Simulation summary

Silicon-site scandium in 4H-silicon carbide [P6₃mc] (4H polytype, charge 0, spin 1/2, on the quasi-cubic site of Si, about Cs symmetry, nucleus: Sc with 4 C at 2.10 to 2.16 Å, part of the defect, 2.16 Å from the atom with the most spin) was studied in PBEsol on HSE06 geometries, where its N↑ − N↓ in the atom's Voronoi cell equals 0.098 electrons. Within r2SCAN+rVV10, a free-standing (110) slab of polar orthorhombic (Pca21) ZrO₂ with 8 cation layers (polar axis c, with 3 × (O replaced by 2 F) on each face per 37 Å² cell) (remark: the same calculation in HSE06 missed its lab check; it may have no barrier to the lower form; only metastable; the k-mesh can miss a band edge) is found to have an E_vac − E_VBM(bulk) averaged over both surfaces of 9.73 eV.